We ran G0W0@ωB97X-D3(BJ)//ωB97X-D3(BJ) on gaseous SiEt (name: ethylsilicon) (remark: not checked against measurements) and found that its binding energy of occupied level 7 counted down from the HOMO, degenerate levels counted once is 14.1 eV, its binding energy of occupied level 8 counted down from the HOMO, degenerate levels counted once is 15.5 eV, its binding energy of occupied level 9 counted down from the HOMO, degenerate levels counted once is 15.7 eV, its binding energy of occupied level 10 counted down from the HOMO, degenerate levels counted once is 20.7 eV and its binding energy of occupied level 11 counted down from the HOMO, degenerate levels counted once is 24.3 eV.